Simulation summary

According to DFT (r2SCAN), Bi<sub>3</sub>In<sub>5</sub>S<sub>12</sub> (C2/m) has a static permittivity of 43.1.
At the r2SCAN and r2SCAN+rVV10 level, Tl<sub>4</sub>CdI<sub>6</sub> (P4/mnc) shows a static permittivity of 21.3.